According to HSEsol, the (11-20) facet of hexagonal ordered YAs0.5Sb0.5 [P6_3/mmc] (4.2 Å thick) has a theoretical minimum direct band gap of 1.445 eV. At the HSE06+D3(BJ) level, monoclinic PtNb2S4Se2 [C2/m] shows an electronic density of states near the Fermi level (within about 0.2 eV) of 0.133 states/eV per atom. At the vdW-DF3-opt2 level, the (010) facet of orthorhombic LaNiAu2 [Cmcm] (14.6 Å thick) shows an electronic density of states near the Fermi level (within about 0.2 eV) of 0.605 states/eV per atom. According to PET-OMat-S (machine-learned potential), orthorhombic Ag5RhCo6Al4 [Fmm2] has a compression modulus of 128 GPa. At the WC level, tetragonal CoCu3Al4 [P4/mmm] shows an electronic density of states near the Fermi level (within about 0.2 eV) of 0.330 states/eV per atom, a spin polarization ratio near the Fermi energy of -11.98 % and a maximum atom-resolved spin moment of 0.249 μB. According to r²SCAN, the point defect Ge(Al) in titanite-type CaAlSiO4F (1-in-6 replacement) has a unit-cell edge length a of 6.474 Å, a lattice constant b of 8.558 Å, a c lattice constant of 6.987 Å, a mean dopant–neighbour distance over the 6 closest atoms of 2.027 Å and a relative variation of the volume per atom of 1.962 %. At the r2SCAN+rVV10 level, the point defect Cu(Cd) (next to 3 S and 1 Se) in triclinic MgCd3S3Se [P1] (1-in-12 replacement) shows a net spin magnetisation per cell of 1 μB and a maximum atom-resolved spin moment of 0.402 μB. According to r²SCAN, the (100) surface of YbNi2P2 [I4/mmm] (7.7 Å film) has a workfunction of 3.95 eV.